Calculated properties

[r²SCAN+rVV10] BaAg2Pa2S7 in No. 139: hull distance = 14 meV atom⁻¹, E_coh = 5.15 eV atom⁻¹, D_calc = 6.01 g/cc, SOC-corrected formation energy = -1.506 eV atom⁻¹
[r²SCAN+U] CsSrFeF6 in Imma: site-averaged Fe spin moment (incl. induced contributions) = 5 μ_B
[r2SCAN] Li2PaTiSe4 in No. 10: absolute value of the spin moment μS at the Pa site (SOC included) = 0.91 μ_B, absolute value of the spin moment μS at the Ti site (SOC included) = 1.33 μ_B
[r²SCAN+rVV10] La6NiTe5 in No. 12: quadrupole asymmetry parameter for nickel = 0.08
[r2SCAN] La3Ni2PdSn3 in No. 189: ε″ (interband, 0.5 eV) = 20, ε″ (interband, 0.75 eV) = 28, ε″ (interband, 1 eV) = 32, ε″ (interband, 1.25 eV) = 32, ε″ (interband, 1.5 eV) = 32, ε″ (interband, 2 eV) = 22
[r2SCAN] Zr6Ga2C in No. 14: Ga-site Vzz = 3.95 ×10²¹ V/m², quadrupole asymmetry parameter for gallium = 0.15, Ga quadrupolar coupling constant CQ (absolute value) = 16.3 MHz, highest ν_NQR(Ga) = 8.19 MHz, C-site Vzz = 0.21 ×10²¹ V/m², quadrupole asymmetry parameter for carbon = 0.96
[r2SCAN] Heusler compound Ru2CrSi: modulus of elasticity in shear = 166 GPa, modulus of elasticity = 414 GPa, Poisson ratio (ν) = 0.25, D_calc = 9.23 g/cc, modulus of hydrostatic compression = 273 GPa, Ranganathan–Ostoja-Starzewski anisotropy index = 0.01
[r2SCAN] Hf3Mn2Si4 in No. 12: net magnetization = 0.00 μ_B/atom
[r2SCAN] VW4Mo in C2/m: ε′(633 nm) = -1.5, imaginary part of the dielectric constant at a wavelength of 633 nm = 25
[r²SCAN+rVV10] C2H6N4NaO4P in No. 15: modulus of elasticity in shear = 11.1 GPa, modulus of elasticity = 29.3 GPa, Poisson ratio (ν) = 0.32, D_calc = 2.00 g/cc, modulus of hydrostatic compression = 23.3 GPa, Ranganathan–Ostoja-Starzewski anisotropy index = 4.4
[r2SCAN] In5Te in Cm: atomic volume = 29.2 A^3/atom
[r²SCAN+rVV10] NaHoCdCl6 in No. 163: minimum Ho–Cl interatomic distance = 2.62 Å, minimum Cd–Cl interatomic distance = 2.63 Å, minimum Na–Cl interatomic distance = 2.80 Å